Ga4Pt3IrLa2 in P-4m2, No. 115, neutral hydrogen at an interstitial site (H_i), 30-atom cell, chemical potentials of the pure elements
functional: PET-OMAD-S (machine-learned potential)
defect formation enthalpy ΔHf: -0.14 eV

GaZnCo2Ir2Ti2 in P-4m2, No. 115
functional: PBEsol
lattice parameter a: 4.207 angstrom
cell parameter along the c axis: 5.906 angstrom

In4Ag5 in P-1, No. 2, neutral indium-site vacancy (VIn) (next to 9 Ag and 3 In), supercell of 36 atoms
functional: r²SCAN
average displacement of first-nearest-neighbor atoms away from the defect site: -0.110 angstrom
maximum host-atom displacement: 0.845 angstrom

Zn2BeMgTe4(11-20) surface in P3m1, No. 156, d_slab = 6.4 Å
functional: r²SCAN
specific surface energy: 0.29 J m⁻²

MnAgZn in P4/nmm, neutral Mn-on-Zn antisite, 24-atom cell
functional: HISS
electronic density of states near the Fermi level (within about 0.4 eV): 0.272 states/eV per atom
degree of spin polarisation around EF: -19.54 %
maximum local spin moment: 4.284 μ_B

SnZrHfN in P-6m2, No. 187, neutral antisite tin on the zirconium sublattice (SnZr), 32-atom cell, chemical potentials of the pure elements
functional: HSE06
remark: doubtful: it includes the strain energy of another functional's geometry
defect formation enthalpy ΔHf: 4.25 eV

AlGaIn6N8 in Pm, No. 6, neutral nitrogen self-interstitial (N_i), 32-atom cell, chemical potentials of the pure elements
functional: r2SCAN+rVV10
remark: doubtful: it includes the strain energy of another functional's geometry
defect formation enthalpy ΔHf: 2.41 eV

Nb2Ta3C5(001) surface in Immm, No. 71, d_slab = 15.7 Å
functional: HSE06
electronic density of states near the Fermi level (within about 0.2 eV): 0.284 states/eV per atom

Ti2NbGe6, (001) film, about 14 Å thick ({0001} on the underlying hexagonal axes), with Hf for the outermost Ti
functional: PBEsol
work function: 3.82 eV

Bi2Ge3O9 in P6_3/m, No. 176, silver dopant on a bismuth site (AgBi), substitution level 1/4
functional: HSE06
lattice parameter a: 6.992 angstrom
cell parameter along the c axis: 10.14 angstrom
average nearest-neighbor distance at the 3-coordinate dopant site: 2.071 angstrom
lattice volume change on a per-atom basis: -0.482 %

InGaBSb3 in Imm2
functional: r2SCAN+SOC
electronic density of states near the Fermi level (within about 0.2 eV): 0.050 states/eV per atom

Fe6ScGe4(0001) surface in R-3m, No. 166, d_slab = 13.1 Å
functional: r²SCAN
remark: not the ground state
specific surface energy: 1.55 J m⁻²

Mg3BN3(110) surface in P4/mmm, No. 123, d_slab = 8.7 Å
functional: TPSS
remark: doubtful: it includes the strain energy of another functional's geometry
specific surface energy: 0.74 J m⁻²

Pt9FeZr2 in P4/mmm, No. 123
functional: TM
remark: not the ground state
electronic density of states near the Fermi level (within about 0.4 eV): 0.568 states/eV per atom
degree of spin polarisation around EF: -24.66 %
maximum local spin moment: 3.440 μ_B

Zn5CdSe4Te2 in P31m, No. 157
functional: PBEsol
heat of formation: -0.55 eV per atom

Rb3SF in Pm-3m, No. 221
functional: PBEsol
compression modulus: 23 GPa

CuTiZr2 in P4/mmm, No. 123
functional: r2SCAN-L
electronic density of states near the Fermi level (within about 0.2 eV): 0.795 states/eV per atom
average vF: 2.720 10⁵ m/s

ZrSe2Br2 in P-1, No. 2, two-dimensional structure, 1L
functional: rVV10
ionization energy: 5.99 eV

AuCuLaGe2 in I-4m2, No. 119, neutral lanthanum self-interstitial (La_i), 25-atom cell, chemical potentials of the pure elements
functional: r2SCAN+SOC
remark: doubtful: it includes the strain energy of another functional's geometry
defect formation enthalpy ΔHf: 3.55 eV

GaCuNiSr in R3m, No. 160, lithium dopant on a copper site (LiCu), substitution level 1/8
functional: vdW-DF-cx
electronic density of states near the Fermi level (within about 0.4 eV): 0.563 states/eV per atom

SnCaSr in F-43m, No. 216
functional: PET-OMAD-S (machine-learned potential)
heat of formation: -0.62 eV per atom

V3B2 in P4/mbm, No. 127, bromine dopant on a boron site (Br_B), substitution level 1/12
functional: HSE06
ΔE_sub: 5.42 eV

KCsS(100) surface in P4/nmm, No. 129, d_slab = 12.6 Å
functional: PET-MAD-S 1.6+D3(BJ) (machine-learned potential)
specific surface energy: 0.39 J m⁻²

Ge2Sb4Se3Te5 in Cm, No. 8, arsenic dopant on a tellurium site (AsTe) (site 5 of 5), substitution level 1/15
functional: HSE06
theoretical maximum gap around the Fermi energy: 0.396 eV
theoretical E_LUMO − E_HOMO: 0.000 eV

Hg4CdSe3Te2 in Imm2, No. 44
functional: PBEsol
Hill-averaged shear modulus GH: 13.84 GPa
E_VRH: 37.82 GPa
ν (Hill average): 0.366
polycrystalline longitudinal sound velocity: 2.947 km s⁻¹
transverse acoustic velocity vT in polycrystalline form: 1.354 km s⁻¹
elastic-constant Debye temperature TD: 144.7 K

In8As2PSb5 in Cm, No. 8
functional: HSEsol
theoretical Eg: 0.00 eV

KAlSTe in I212121
functional: PBEsol
compression modulus: 25 GPa

Mo4Zr4CN7 in Pm, No. 6, neutral molybdenum-site vacancy (VMo) (site 3 of 4), supercell of 32 atoms
functional: WC
electronic density of states near the Fermi level (within about 0.4 eV): 0.387 states/eV per atom

MoMnFeGa in F-43m
functional: LDA
theoretical Eg: 0.00 eV

Ga4In4P3As5 in P3m1, No. 156, aluminum dopant on a gallium site (AlGa) (site 3 of 4), substitution level 1/12
functional: r2SCAN+SOC
ΔE_sub: -0.38 eV

Ga3InRh4Ca2 in P-4m2, No. 115, neutral antisite indium on the rhodium sublattice (InRh) (site 1 of 3), 30-atom cell, chemical potentials of the pure elements
functional: PET-OMAD-S (machine-learned potential)
defect formation enthalpy ΔHf: 1.42 eV

Ti2Rh4Ni2B in I4/mmm, V substituting for Ti, 1 in 8
functional: HSE06
electronic density of states near the Fermi level (within about 0.4 eV): 0.410 states/eV per atom